Simulation summary

crystal, symmetry, case, method, remark, result
NbMoWReSe8, Pmm2, -0.75% biaxial strain in the (010) plane, PBEsol+DMFT, -, maximum long-time d-shell magnetic moment in the paramagnetic phase 0.126 μ_B; largest unscreened (instantaneous) d-shell local moment 1.698 μ_B; quasiparticle mass enhancement 1.023
VPbO₂, "R3̄m, #166", -, PBEsol+DMFT, -, maximum long-time d-shell magnetic moment in the paramagnetic phase 1.957 μ_B; largest unscreened (instantaneous) d-shell local moment 2.165 μ_B
Sc₂FeGa₄Sn₂, "I4/mmm, #139", -0.75% biaxial strain in the (001) plane, PBEsol+DMFT, -, maximum long-time d-shell magnetic moment in the paramagnetic phase 0.170 μ_B; largest unscreened (instantaneous) d-shell local moment 1.714 μ_B; quasiparticle mass enhancement 1.153
MnPd, "P4/mmm, #123", at 12 GPa, PBEsol+DMFT, not the ground state, maximum long-time d-shell magnetic moment in the paramagnetic phase 3.836 μ_B; largest unscreened (instantaneous) d-shell local moment 3.936 μ_B
TiRhCoGa, F-43m, -, PBEsol+DMFT, -, maximum long-time d-shell magnetic moment in the paramagnetic phase 0.534 μ_B; largest unscreened (instantaneous) d-shell local moment 1.548 μ_B; quasiparticle mass enhancement 1.711
Sc₂TiAs₃, "I4/mmm, #139", -, PBEsol+DMFT, -, maximum long-time d-shell magnetic moment in the paramagnetic phase 0.224 μ_B; largest unscreened (instantaneous) d-shell local moment 1.593 μ_B; quasiparticle mass enhancement 1.169
D019 Fe₃Ga, "P6₃/mmc, #194", -1% uniaxial strain along [0001], PBEsol+DMFT, -, maximum long-time d-shell magnetic moment in the paramagnetic phase 1.441 μ_B; largest unscreened (instantaneous) d-shell local moment 2.172 μ_B; quasiparticle mass enhancement 3.697
ScNb₂O₆, "P2₁/c, #14", -, PBEsol+DMFT, -, maximum long-time d-shell magnetic moment in the paramagnetic phase 0.204 μ_B; largest unscreened (instantaneous) d-shell local moment 1.408 μ_B; quasiparticle mass enhancement 1.230
SrPdF₅, "Immm, #71", on the lattice of CaPdF5, PBEsol+DMFT, -, maximum long-time d-shell magnetic moment in the paramagnetic phase 0.721 μ_B; largest unscreened (instantaneous) d-shell local moment 1.147 μ_B; quasiparticle mass enhancement 5.742
Fe₃Sn₂, "R3̄m, #166", at 1.5 GPa, PBEsol+DMFT, -, maximum long-time d-shell magnetic moment in the paramagnetic phase 1.442 μ_B; largest unscreened (instantaneous) d-shell local moment 2.146 μ_B; quasiparticle mass enhancement 3.481
Cr₃Al₂B₂, "Cmmm, #65", +1% biaxial strain in the (001) plane, PBEsol+DMFT, not the ground state, maximum long-time d-shell magnetic moment in the paramagnetic phase 2.565 μ_B; largest unscreened (instantaneous) d-shell local moment 3.027 μ_B
ZrFeH, Pmma, -, PBEsol+DMFT, -, maximum long-time d-shell magnetic moment in the paramagnetic phase 0.771 μ_B; largest unscreened (instantaneous) d-shell local moment 1.807 μ_B; quasiparticle mass enhancement 2.189
Nb3Au, Pm-3n, +0.75% uniaxial strain along [001], PBEsol+DMFT, -, maximum long-time d-shell magnetic moment in the paramagnetic phase 0.210 μ_B; largest unscreened (instantaneous) d-shell local moment 1.757 μ_B; quasiparticle mass enhancement 1.164
Mn5Ni6Si, Immm, -, PBEsol+DMFT, -, maximum long-time d-shell magnetic moment in the paramagnetic phase 3.659 μ_B; largest unscreened (instantaneous) d-shell local moment 3.791 μ_B
SmCoGe, "P4/nmm, #129", -, PBEsol+DMFT, -, maximum long-time d-shell magnetic moment in the paramagnetic phase 0.283 μ_B; largest unscreened (instantaneous) d-shell local moment 1.437 μ_B; quasiparticle mass enhancement 1.301
FeCoAl₂, "P4/mmm, #123", -, PBEsol+DMFT, -, maximum long-time d-shell magnetic moment in the paramagnetic phase 0.475 μ_B; largest unscreened (instantaneous) d-shell local moment 1.671 μ_B; quasiparticle mass enhancement 1.571